Computed values

We ran r2SCAN meta-GGA on PdTl in P6/mmm and found that its net magnetic moment is 0.00 μB/atom.